Crystal & Symmetry & System & Theory & Average transverse strain [%] \\
\hline
ordered GaAs0.5Sb0.5 & No. 160 & uniaxially strained by +4.5% along [0001] & r2SCAN & -0.715 \\